Simulation summary

Crystal, Symmetry, Case, Theory, Remark, Result
LaPdSn, P-62m, r2SCAN-relaxed structure, r²SCAN+SOC, -, ballistic conductance per unit area across the (0001) plane 0.223 ×10¹⁵ S/m²; ballistic conductance per unit area across the (10-10) plane 0.106 ×10¹⁵ S/m²; ballistic conductance per unit area across the (11-20) plane 0.106 ×10¹⁵ S/m²; ballistic conductance per unit area across the (10-11) plane 0.210 ×10¹⁵ S/m²
fcc Cu, -, r2SCAN-relaxed structure, DFT-r2SCAN, -, ballistic conductance per unit area across the (001) plane 1.11 ×10¹⁵ S/m²; ballistic conductance per unit area across the (110) plane 1.17 ×10¹⁵ S/m²; ballistic conductance per unit area across the (111) plane 1.12 ×10¹⁵ S/m²
Pt7Cu, Fm-3m, -, DFT-r2SCAN, not checked against measurements, "ballistic conductance per unit area across the (001) plane 1.49 ×10¹⁵ S/m²; ballistic conductance per unit area across the (110) plane 1.48 ×10¹⁵ S/m²; ballistic conductance per unit area across the (111) plane 1.40 ×10¹⁵ S/m²; mean ballistic G/A, averaged over all planes 1.49 ×10¹⁵ S/m²"
SrNi3Ge2, P6_3/mmc, r2SCAN-relaxed structure, r²SCAN+SOC, -, ballistic conductance per unit area across the (0001) plane 0.130 ×10¹⁵ S/m²; ballistic conductance per unit area across the (10-10) plane 0.715 ×10¹⁵ S/m²; ballistic conductance per unit area across the (11-20) plane 0.695 ×10¹⁵ S/m²; ballistic conductance per unit area across the (10-11) plane 0.695 ×10¹⁵ S/m²
Hf2Ag, I4/mmm, r2SCAN structure, LAK, -, ballistic conductance per unit area across the (001) plane 0.279 ×10¹⁵ S/m²; ballistic conductance per unit area across the (100) plane 0.368 ×10¹⁵ S/m²; ballistic conductance per unit area across the (110) plane 0.385 ×10¹⁵ S/m²; ballistic conductance per unit area across the (101) plane 0.361 ×10¹⁵ S/m²; ballistic conductance per unit area across the (111) plane 0.382 ×10¹⁵ S/m²
K3Au5Pb, Imma, "DFT-r2SCAN optimised structure, a_0 < c_0 < b_0", LAK, -, ballistic conductance per unit area across the (001) plane 0.135 ×10¹⁵ S/m²; ballistic conductance per unit area across the (100) plane 0.243 ×10¹⁵ S/m²; ballistic conductance per unit area across the (010) plane 0.105 ×10¹⁵ S/m²; ballistic conductance per unit area across the (110) plane 0.239 ×10¹⁵ S/m²; ballistic conductance per unit area across the (101) plane 0.219 ×10¹⁵ S/m²; ballistic conductance per unit area across the (011) plane 0.131 ×10¹⁵ S/m²
YPdGa2, Cmcm, "DFT-r2SCAN optimised structure, a_0 < c_0 < b_0", r²SCAN+SOC, -, ballistic conductance per unit area across the (111) plane 0.493 ×10¹⁵ S/m²
Al5Mo, R-3c, r2SCAN-relaxed structure, r²SCAN+SOC, -, ballistic conductance per unit area across the (0001) plane 0.378 ×10¹⁵ S/m²; ballistic conductance per unit area across the (10-10) plane 0.346 ×10¹⁵ S/m²; ballistic conductance per unit area across the (11-20) plane 0.342 ×10¹⁵ S/m²; ballistic conductance per unit area across the (10-11) plane 0.348 ×10¹⁵ S/m²
kotulskite (PdTe), P6_3/mmc, r2SCAN-relaxed structure, DFT-HSE06, -, ballistic conductance per unit area across the (0001) plane 0.891 ×10¹⁵ S/m²; ballistic conductance per unit area across the (10-10) plane 0.590 ×10¹⁵ S/m²; ballistic conductance per unit area across the (11-20) plane 0.615 ×10¹⁵ S/m²; ballistic conductance per unit area across the (10-11) plane 0.664 ×10¹⁵ S/m²
beta-ZrSi, -, -, RPBE, not checked against measurements, ballistic conductance per unit area across the (001) plane 0.339 ×10¹⁵ S/m²; ballistic conductance per unit area across the (100) plane 0.298 ×10¹⁵ S/m²; ballistic conductance per unit area across the (010) plane 0.293 ×10¹⁵ S/m²; ballistic conductance per unit area across the (110) plane 0.304 ×10¹⁵ S/m²; ballistic conductance per unit area across the (101) plane 0.297 ×10¹⁵ S/m²; ballistic conductance per unit area across the (011) plane 0.342 ×10¹⁵ S/m²
Au3Zn (R2), -, "crystal structure from r²SCAN, lattice constants ordered c < b < a", LAK, -, ballistic conductance per unit area across the (001) plane 0.442 ×10¹⁵ S/m²; ballistic conductance per unit area across the (100) plane 0.404 ×10¹⁵ S/m²; ballistic conductance per unit area across the (010) plane 0.454 ×10¹⁵ S/m²; ballistic conductance per unit area across the (110) plane 0.454 ×10¹⁵ S/m²; ballistic conductance per unit area across the (101) plane 0.442 ×10¹⁵ S/m²; ballistic conductance per unit area across the (011) plane 0.458 ×10¹⁵ S/m²
CaAu5, F-43m, r2SCAN-relaxed structure, DFT-r2SCAN, -, ballistic conductance per unit area across the (001) plane 0.375 ×10¹⁵ S/m²; ballistic conductance per unit area across the (110) plane 0.379 ×10¹⁵ S/m²; ballistic conductance per unit area across the (111) plane 0.381 ×10¹⁵ S/m²
PtGe2, Pnnm, "geometry optimized at the r²SCAN level, axis convention c < a < b", DFT-HSE06, -, ballistic conductance per unit area across the (111) plane 0.427 ×10¹⁵ S/m²
marcasite-type CoAs2, -, "geometry optimized at the r²SCAN level, axis convention c < a < b", DFT-r2SCAN, -, ballistic conductance per unit area across the (001) plane 0.522 ×10¹⁵ S/m²; ballistic conductance per unit area across the (100) plane 0.211 ×10¹⁵ S/m²; ballistic conductance per unit area across the (010) plane 0.222 ×10¹⁵ S/m²; ballistic conductance per unit area across the (110) plane 0.213 ×10¹⁵ S/m²; ballistic conductance per unit area across the (101) plane 0.453 ×10¹⁵ S/m²; ballistic conductance per unit area across the (011) plane 0.461 ×10¹⁵ S/m²
ThCr2Si2-type LaPd2As2, -, r2SCAN-relaxed structure, LAK, -, ballistic conductance per unit area across the (001) plane 0.426 ×10¹⁵ S/m²; ballistic conductance per unit area across the (100) plane 0.349 ×10¹⁵ S/m²; ballistic conductance per unit area across the (110) plane 0.361 ×10¹⁵ S/m²; ballistic conductance per unit area across the (101) plane 0.371 ×10¹⁵ S/m²; ballistic conductance per unit area across the (111) plane 0.372 ×10¹⁵ S/m²
Ta5GeB2, I4/mcm, r2SCAN structure, DFT-PBEsol, -, ballistic conductance per unit area across the (001) plane 0.355 ×10¹⁵ S/m²; ballistic conductance per unit area across the (100) plane 0.407 ×10¹⁵ S/m²; ballistic conductance per unit area across the (110) plane 0.403 ×10¹⁵ S/m²; ballistic conductance per unit area across the (101) plane 0.396 ×10¹⁵ S/m²; ballistic conductance per unit area across the (111) plane 0.399 ×10¹⁵ S/m²